DFT results

Task: estimate the LAK on r2SCAN geometries result for an O atom (bonded to 1 In and 2 Ga at 1.84 to 2.18 Å) (the higher in coupling of 2 such) in amorphous InGaZnO4 of low density (5.53 g/cm³) (defect-free, quenched sample 4) (remark: such values missed their lab check; a learned potential made the glass).
Answer: NQCC C_Q for ¹⁷O 5.26 MHz